We ran r2SCAN+rVV10 on the added Al atom (originally bonded to 5 F) carrying 1 CH3CN on α-AlF3(01-12) with one added AlF3 unit (1.92 nm² cell) (remark: a state may be metastable) and found that its QTAIM charge of the Al atom is 2.62 e, its combined Bader charge of the ligands is 0.05 e, its Δz(Al), outward positive is 0.57 Å, its length of the shortest bond between Al and a surface atom is 1.71 Å and its remaining surface coordination of the Al atom, ligands excluded is 2. We ran r2SCAN+rVV10 on a neutral Al atom on In's site in adsorbate-free InAs(110) (surface cell area 1.57 nm²) and found that its q_Bader(Al), first atomic layer is 1.92 e, its net atomic charge of Al from Bader analysis, second layer is 2.05 e, its Bader charge of Al in the second subsurface layer is 2.06 e, its q_Bader(Al), fourth atomic layer is 2.07 e and its sixth-layer Al Bader charge is 2.07 e.